{"compound": "hydroxylated (101) face of α-cristobalite (SiO2) bearing 4.9 Q³ silanols per nm²", "system": "etch step (*O)SnF3 + HF(g) → *OH + SnF4(g) (HF breaking the last Sn-O back bond; once the site has reacted with 2 HF; Sn in place of the reacting Si atom; the site also has a dative bond to *OH), 1.63 nm² surface cell", "method": "rev-vdW-DF2//r2SCAN+rVV10", "remark": "not checked against measurements", "reactant adsorption energy (negative if bound) [eV]": -0.61, "ΔE (separated reactants → separated products) [eV]": 0.81, "ΔE_r for the most favorable site identified (isolated reactants → isolated products) [eV]": 0.73, "energy of the adsorbed products relative to the separated reactants [eV]": -0.07, "desorption energy of the gas-phase product [eV]": 0.88}
{"compound": "β-Si3N4(0001) bearing 6.0 NH2 groups and 6.0 NH groups per nm²", "system": "reaction N-H* + Mn(iPr-amd)2 → N-Mn(iPr-amd)* + HiPr-amd (first ligand exchange; iPr-amd = N,N'-diisopropylacetamidinato), 1.50 nm² surface cell", "method": "ωB97M-V//r2SCAN+rVV10", "remark": "not checked against measurements", "adsorption energy before reaction (negative if bound) [eV]": -1.28, "ΔE_rxn from the separated reactants to the separated products [eV]": 0.11, "energy of the separated products relative to the separated reactants, at the best site found [eV]": -0.21, "reaction energy ΔE, separated reactants → adsorbed products (before desorption) [eV]": -0.99, "desorption energy of the gaseous product [eV]": 1.10}